DFT-PBEsol predicts that Mg7In2 (P-31m) (remark: without LO-TO splitting) has a highest phonon wavenumber at q = 0 (without LO–TO splitting) of 224 cm⁻¹.

DFT-HSE06 gives YSeF (P4/nmm) a calculated bandgap energy of 1.81 eV.

MS0 gives a neutral missing nitrogen atom (V(N)) (site 4 of 4) in SrMg3SnN4 (Cm) (supercell of 27 atoms) a total spin moment per cell of 1 μB and a maximum local spin moment of 0.062 μB.

DFT-r2SCAN predicts that the (10-10) face of Ti3Co2Cu3 (P-62m) (16.8 Å slab) has a surface energy per unit area of 2.68 J/m2.

DFT-r2SCAN predicts that Ta3NbNi2Si4 (Cm) has an atomic volume of 14.0 Å³ per atom.

r2SCAN+rVV10 predicts that a carbon-for-oxygen substitution (C(O)) in rhombohedral double perovskite Ba2BiTaO6 (1/18 substitution) has a substitution energy of 7.96 eV.

BEEF-vdW gives a hafnium-for-niobium substitution (Hf(Nb)) (next to 12 Co, 1 Nb and 3 W) in TaNb2WCo8 (P3m1) (1/6 substitution) a N(E) within ~0.4 eV of EF of 1.502 states/eV per atom.

DFT-r2SCAN gives the (100) face of MoIr2 (Pnma) (9.5 Å slab) a N(E) within ~0.2 eV of EF of 0.882 states/eV per atom.

DFT (LDA) predicts that the (010) surface of Sc2S3 (Fddd) (7.7 Å film) (remark: doubtful: it includes the strain energy of another functional's geometry) has a surface energy per unit area of 0.71 J/m2.

DFT-PBEsol gives the (010) face of Ti6CoCu5 (Cmm2) (12.9 Å slab) a surface energy per unit area of 1.88 J/m2.

rVV10 gives a neutral missing sulfur atom (V(S)) (site 5 of 6) in Hf3ZrS6Se2 (P3m1) (supercell of 36 atoms) (remark: doubtful) a calculated largest eigenvalue gap in the neighborhood of the Fermi level of 0.221 eV.

HSE03 predicts that MgCuAs (P3m1) has a calculated bandgap energy of 0.00 eV.